Simulation summary

Formula, Symmetry, System, Theory, Result
Ni5Ir3, "Cmmm, No. 65", "V_{Ni}× (site 2 of 3), 32-atom simulation cell", DFT (r2SCAN), average nearest-neighbor outward relaxation at the defect site -0.028 angstrom; maximum host-atom displacement 0.035 angstrom
AgAu5, -, "(10-10)-oriented film, film thickness ca. 9 Å, Miller–Bravais indices {11-20} in the underlying hexagonal lattice", optPBE-vdW, density of states within about 0.2 eV of the Fermi energy 0.285 states/eV per atom